crystal	symmetry	case	theory	remark	result
rupture of the Si–N linkage of SiF₃-NHSiH₃, a molecular model of silicon nitride, by HF together with H₃PO₄ in aqueous medium	-	reactants plus 3 explicit H2O, preformed etchant complex conc. 1 M, associative mechanism	PBE0-D3(BJ)/SMD//B3LYP-D4	this method missed its lab check; rough, as its top isn't a saddle; ωB97M-V's Si-N barriers are far below those from measured etch rates	largest free energy barrier at 25 °C measured from the reactants or any preceding on- or off-pathway minimum 52.1 kJ mol⁻¹; log10 of the Eyring rate constant per bond (s⁻¹) at 25 °C and 1 M preassociated etchant 3.7
gas-phase reaction Hf(OtBu)4 + HF → HfF(OtBu)3 + tBuOH	-	-	transition-state theory on PBE0-D3(BJ)	not checked against measurements; the saddle lies below the separated products; the reactants first form a complex; the barrier from the reactants' complex may be much higher	log10 of the effective first-order rate constant in s⁻¹ for 100 Pa of coreactant at 200 °C 5.7; log10 of the effective first-order rate constant in s⁻¹ for 100 Pa of coreactant at 300 °C 4.8; log10 of the effective first-order rate constant in s⁻¹ for 100 Pa of coreactant at 400 °C 4.2
polar orthorhombic (Pca21) Hf0.5Zr0.5O2 with Ca on 3.12% of the cation sites and compensating vacancies on 1.56% of the O sites	-	stress-free, one quasi-random Zr16Hf15CaO63 cell	r2SCAN+rVV10	-	effective number of nearest neighbors of O 3.4; mean bond length around O 2.137 Å
diamond-cubic Ge	-	point defect Al_Ge, charge -1, defect conc. 1E20 cm-3, w/o free-carrier scattering	r2SCAN + T-matrix and Boltzmann transport	this method missed its lab check on dopants that give free carriers	phonon thermal conductivity degradation (T = 300 K) 15 %; increase in thermal resistivity at 300 K 3.0 m K/kW
water-induced Ge–H bond rupture in GeH(SiH₃)(OH)–H, a cluster model for SiGe, in aqueous solution	-	adduct-free direct route in pure H₂O, 3 explicit waters in addition to the reactants	DLPNO-CCSD(T)/CBS//B3LYP-D4 plus ωB97M-V/SMD solvation	this method missed its lab check; the change with temperature is unreliable; ωB97M-V's barriers for Ge and SiGe are far above those from measured etch rates	log10 of the pseudo-first-order Eyring rate constant per bond in s⁻¹ at 80 °C in pure water -15.3; log10 of the pseudo-first-order Eyring rate constant per bond in s⁻¹ at 160 °C in pure water -11.6
RuOF⁺ formation from gas-phase RuOF₂ (e⁻ + RuOF₂ → RuOF⁺ + F + 2e⁻)	-	-	ωB97M-V//ωB97X-D3(BJ)	not checked against measurements	minimum energy thermochemically required for the reaction at 0 K 13.25 eV
aqueous cleavage of the Si-Ge bond of SiH-Ge at a corner of a ten-atom cage cut from silicon and capped with H, as on a (111) face, with Si elsewhere (a cluster model of SiGe) by OH⁻	-	3 more waters included explicitly, 1 mol dm⁻³ etchant, proceeds directly with no adduct	B3LYP-D4/C-PCM	this method missed its lab check; ωB97M-V's barriers for Ge and SiGe are far above those from measured etch rates	Gibbs free energy rise ΔG (25 °C, between the two barrier-defining points of ωB97M-V) 65.9 kJ mol⁻¹
an isolated pair of neutral Hf and Pt atoms	-	lowest electronic state found, spin-unrestricted	scalar-relativistic r2SCAN	-	⟨S^2⟩ at 1.6 Å separation 0.53; ⟨S^2⟩ at 1.8 Å separation 0.53; ⟨S^2⟩ at 2 Å separation 0.58
gaseous Ta(NEt2)2⁻	-	triplet, anion of: bis(diethylamido)tantalum	PBE0-D3(BJ)//ωB97X-D3(BJ)	the singlet is spin-contaminated, so the true gap is probably about twice this; a ground state's spin is unsure	ΔE_elec(singlet − triplet) 0.21 eV
N on O's site in amorphous In-Zn oxide (In:Zn = 1:3)	-	at an O site originally bonded to Zn at 1.98 Å, Zn at 2.03 Å, Zn at 2.04 Å, In at 2.06 Å, Fermi level at the conduction band minimum, against ½N2 and ½O2	HSE06 hybrid DFT	a learned potential made the glass; not checked against measurements, and a related check on crystals missed; a single hole may be bound too weakly; one site in one model	defect formation energy, q = 0 4.83 eV
Al(acac) adsorbed on Ni(111)	-	acac: acetylacetonate	optB88-vdW//rev-vdW-DF2	the same calculation in rev-vdW-DF2 missed its lab check	formation energy relative to Al(s), CH₄(g), H₂O(g) and H₂(g) 1.78 eV
adsorbed OH on Pt(111)	-	-	rev-vdW-DF2	this method missed its lab check	energy of formation from H₂O(g) and H₂(g) 0.65 eV
the gas-phase dissociation HfCp2(OMe) → HfCp2 + OCH3	-	-	PBE0-D3(BJ)//ωB97X-D3(BJ)	not checked against measurements; a ground state's spin is unsure	bond dissociation energy (BDE) at 0 K 4.82 eV
zinc blende AlSb	-	point defect H_Sb, chemical potentials referenced to the elemental phases	HSE06 hybrid DFT	not checked against measurements	formation energy (E_F = E_g/2) 3.40 eV; favoured charge state with the Fermi energy at the middle of the band gap 0.00 e; formation energy E_f of the defect with charge +2 for a Fermi level at the top of the valence band 2.42 eV; formation energy E_f of the defect with charge 0 for a Fermi level at the top of the valence band 3.40 eV; formation energy E_f of the defect with charge -2 for a Fermi level at the top of the valence band 5.33 eV
Ru	Fm3̄m	[111] tensile deformation with full transverse and shear relaxation	RPBE	past the first instability in r2SCAN	σ_true at 5% tensile strain 23.2 GPa; σ_true at 7.5% tensile strain 31.6 GPa; σ_true at 10% tensile strain 37.9 GPa; σ_true at 12.5% tensile strain 42.2 GPa; σ_true at 15% tensile strain 44.8 GPa; σ_true at 17.5% tensile strain 45.9 GPa
dissociation of adsorbed H₂ into 2 adsorbed H atoms on Rh(111) at a H precoverage of 13.9 nm⁻²	-	1.01 nm² of surface per periodic cell	harmonic transition-state theory on rev-vdW-DF2	this method missed its lab check on clean surfaces' barriers; the saddle is mainly another motion than the bond's breaking	decadic logarithm of the forward rate coefficient in s⁻¹ at 200 °C 12.7; decadic logarithm of the forward rate coefficient in s⁻¹ at 300 °C 12.7; decadic logarithm of the forward rate coefficient in s⁻¹ at 400 °C 12.7; common logarithm of the rate constant of the back reaction in s⁻¹ per site, at 300 °C and unit coverages 7.0; common logarithm of the reaction probability per surface collision from the gas phase at 300 °C, layer blocking not included -0.3
α-quartz SiO₂(0001) surface with 9.7 geminal OH groups per nm²	-	etch step (*O)SiF3 + HCl(g) + H2O(g) → *OH + H2O(g) + SiClF3(g) (HCl breaking the last Si-O back bond, with H2O as the proton's relay; once the site has reacted with 1 HF), computational cell spanning 1.44 nm² in the surface plane	r2SCAN+rVV10	this method missed its lab check on barriers; a better way to the gas may need less; a proton is already shared or passed in the adsorbed state	overall activation energy (maximum energy rise from any state to any later state, desorption included) 1.86 eV
perovskite phase of LaScO₃	-	pseudomorphic (001) layer, equibiaxial strain +3%, crystal symmetry P21/m, pseudocubic axis convention a ≤ b	r2SCAN+rVV10	not checked against measurements	lattice constant a 4.163 Å; lattice constant b 4.163 Å; c lattice parameter 3.958 Å; volume per formula unit 68.57 Å^3; average cation–anion–cation bond angle between linked octahedra 148.0 degrees; maximum deviation of the cell angles from 90° 1.4 degrees
N dangling bond bonded to two Si and one Ga, close to the interface of Si₃N₄ on polar GaN faces	-	1.3 Å into the amorphous Si3N4 from interface 1, the Ga face, (0001), of GaN against Si3N4, total charge 0, reaction: N• + H2 → N-H + H	r2SCAN+rVV10	one path at one site in one model; the start was held apart, and is no minimum; the H2 is bound to the site; the released atom ends up bonded, not free; a doubtful saddle; no saddle lies above both ends; not checked against measurements	activation barrier in the forward direction 0.00 eV
methanol adsorbed on clean Co(0001)	-	1.19 intact molecules per nm²	r2SCAN+rVV10	this method missed its lab check	electronic adsorption energy ΔE_ads, exothermic negative -0.70 eV
bare α-Al2O3(0001)	-	band of the C-H stretch of CH3 bonded to N (the highest in wavenumber of 3 such; one mode per cell) at the reacting site after the step SiMe3(NMe2) → SiMe3* + NMe2*, 1.4 nm² cell	DFT (PBEsol)	the product may have lower forms	⟨d⟩ of the stretching bonds 1.105 Å
second intermediate along the pathway by which HF breaks the Ge–O bond of GeCl₂(OH)-OGeH₃ (a cluster representing GeO₂) in water	-	3 further explicit waters, etchant at 1 mol/L, associative path; at this point: adduct	B3LYP-D4/C-PCM	-	d(Ge–O) for the bond to the leaving group 1.958 Å; internuclear separation R(Ge–F) of the new bond 1.836 Å; bond angle between the newly attached and departing groups 178 degrees
tetragonal BaO₃Ti	-	point defect Ta_Ba	HSE06 hybrid DFT	the perfect host is probably unstable at 0 K	ZPL energy for hole capture by the +2 charge state 3.06 eV; reorganization energy for hole capture by the q = +2 defect 1.07 eV; avg. phonon energy (h⁺ capture at q = +2) 80 meV; lower limit of the Huang-Rhys parameter for hole capture at q = +2 13.4; classical nonradiative hole-trapping barrier (defect charge +2 before capture) 0.92 eV; PL band maximum ħω_max for radiative capture of a VBM hole in charge state +2 1.99 eV
InGaZnO₄:Ti (R3m, 11.1% substitution on the In site, [Ti] = 1.4×10²¹ cm⁻³)	-	gallium and zinc occupying different crystal layers, neutral dopant superlattice, r2SCAN cell parameters of the undoped host, SOC excluded	LAK on r2SCAN geometries	not checked against measurements; its carriers are neither clearly free nor bound	mean energy of the minority-spin Ti d level in the conduction band (above the valence band edge) 4.43 eV; bottom of the minority-spin Ti d level in the conduction band (above the valence band edge) 4.05 eV; top of the minority-spin Ti d level in the conduction band (above the valence band edge) 5.55 eV; occupied fraction of the Ti d-derived minority-spin level inside the conduction band 0.0 %; share on Ti of the minority-spin Ti d level in the conduction band 70 %